Calculated properties

* Si₃N₄ (amorphous, surface NH₂: 4.3 nm⁻², surface NH: 4.3 nm⁻²), etch step (*N)2Si(OH)2 + H2O(g) + H2O(g) → (*N)Si(OH)3 + *NH + H2O(g) (H2O breaking the Si-N back bond, with a second H2O as the proton's relay; once the site has reacted with 1 H2O), Si center, neighbors before reaction O (1.63 Å), O (1.66 Å), N (1.75 Å) and N (1.79 Å), scission of the 1.75 Å bond, 1.16 nm² cell: transition-state theory on RPBE//r²SCAN+rVV10 (remark: r2SCAN+rVV10 missed its lab check on barriers; its edge-sharing tetrahedra may be unusually reactive; one patch of a glass that a learned potential made; one site of one small amorphous model; the surface is metastable, as it has a lower form) base-10 logarithm of the first-order rate constant in s⁻¹ for reaction of the adsorbed reactant at 25 °C -22.7, base-10 logarithm of the first-order rate constant in s⁻¹ for reaction of the adsorbed reactant at 250 °C -8.1
* vacant arsenic site near the boundary between the Al₂O₃ overlayer and gallium-terminated GaAs(001), interface 1 (Al₂O₃ on the upper cation-terminated (001) face of GaAs), 7.6 Å into GaAs, bonded to 4 Ga: DFT (r2SCAN) (remark: one site in one model; one charge is only metastable; the defect moves or rebonds away from this site; not converged with the cell's size; the same calculation in HSE06 missed its lab check) trap energy ET − EV for the -1/-2 transition, with respect to the GaAs valence band 0.86 eV
* reaction AlH2(iPr-amd)* → AlH(iPr-amd)* + H* on Co(0001), iPr-amd: N,N'-diisopropylacetamidinate: RPBE//rev-vdW-DF2 (remark: this method puts whole depositions too far uphill) reaction energy for separately adsorbed reactants and products 0.63 eV
* 3C-SiC in F-43m, vanadium (V, which isn't a vacancy) on Si's site, 3C polytype, charge 0, spin 1/2, about D2d symmetry: DD-PBE0 on HSE06 geometries net unpaired spin on all carbon atoms combined -0.05 electrons, net unpaired spin on all silicon atoms combined 0.07 electrons, net unpaired spin on all vanadium atoms combined 0.98 electrons
* hexagonal lanthana, substitutional Si impurity at the La site complexed with a substitutional N impurity at the O site, charge +1, spin 1/2, on the O site with 6 La at a mean 2.73 Å, about Cs symmetry, nucleus: O with 1 Si at 1.65 Å and 3 La at 2.67 to 2.82 Å, 3.15 Å from the atom with the most spin, mean of 2 alike: DD-PBE0 on HSE06 geometries (remark: this charge is never the stable one) isotropic ¹⁷O hyperfine constant A_iso -4.56 MHz, ¹⁷O anisotropic hfi parameter (A∥ − a)/2 -2.54 MHz, ¹⁷O quadrupole coupling constant -3.13 MHz, spin-up minus spin-down electron count in the atom's Voronoi cell 0.016 electrons
* initially bare Rh(100), after adsorbing 0.9 S per nm², 1.15 nm² cell: rev-vdW-DF2//r²SCAN+rVV10 (remark: r2SCAN+rVV10 missed its lab check on level shifts) work function Φ 5.39 eV, work function change relative to the unmodified surface 0.01 eV
* atomic sulfur (one atom) on freestanding 1L 1H-WSe₂ with one vacancy in the top Se sublayer: HSE06-D3(BJ) on r²SCAN+rVV10 geometries (remark: r2SCAN+rVV10 missed the one such barrier measured; bonds of the sheet break open; partly strain, at r2SCAN+rVV10's lattice constant) energy of the penetration transition state with respect to the isolated atom 0.69 eV, energy relative to an adatom on the pristine sheet, at the transition state for passing through 2.42 eV
* In_4 cluster supported on bare rutile TiO₂(110), adsorbed without reacting with the surface: r²SCAN+rVV10 (remark: this method missed its lab check; a larger cell may hold a lower, longer shape; depends on the slab's thickness) ΔE(upright or heaped − flat-lying) 0.50 eV
* SiO₂(101) (α-cristobalite, 4.9 single silanols/nm²), reaction Y-O-H* + Sn(NMe2)4 → Y-O-Sn(NMe2)3* + HNMe2 (next cycle's ligand exchange; following O-H* + YCp3 → O-Y(C5H5)2* + CpH and then O-Y(C5H5)2* + H2O → O-Y(C5H5)(OH)* + CpH and then O-Y(C5H5)(OH)* + H2O → O-Y(OH)2* + CpH; the grafted Y is bonded to three O and one OH of the surface), in-plane supercell area of 1.63 nm²: HSE06-D3(BJ)//r²SCAN+rVV10 (remark: not checked against measurements; a surface group had already gained or lost an atom, unlike in the equation; the starting fragment isn't quite the equation's) ΔE_ads of the pre-reaction complex (negative when bound) -1.72 eV, energy of the separated products relative to the separated reactants -1.51 eV, reaction energy from isolated reactants to adsorbed products (before desorption) -2.49 eV, energy change on desorption of the product molecule (adsorbed → gas) 0.98 eV
* beta-gallium(III) oxide, substitutional Mo impurity at the Ga site, tetrahedral Ga site, charge state +1, 2 unpaired electrons, free-carrier scattering excluded, 1×10²⁰ cm⁻³ defects: r²SCAN + T-matrix and Boltzmann transport (remark: this method missed its lab check on dopants that give free carriers; leaves out scattering by the defect's spin or reorientation; the longest shear waves are probably too slow) average phonon-defect scattering rate at 1 THz due to the mass difference only 0.012 ns⁻¹
* hafnium (Hf) in P6₃/mmc, hexagonal, vacancy-mediated migration of Si, replacing hafnium, with a hafnium-site vacancy as its partner: RPBE on r²SCAN geometries (remark: not checked against measurements) Em in the (001) plane 0.93 eV, upper bound on the migration barrier for three-dimensional diffusion 1.05 eV, energy of the highest solute–vacancy exchange transition state above the lowest-energy solute–vacancy pair 0.93 eV, binding energy of the solute–vacancy pair (positive values mean binding) 0.11 eV
* hexagonal boron nitride, H interstitial complexed with a substitutional C impurity at the N site, at the measured lattice, charge -1, spin 1/2, about C3v symmetry, nucleus: N with 3 B at 1.43 to 1.48 Å, 2.3 Å from the atom with the most spin, mean of 3 alike: hybrid DFT (HSE06) (remark: this charge is never the stable one) site-projected net spin of p character (PAW sphere) 0.003 electrons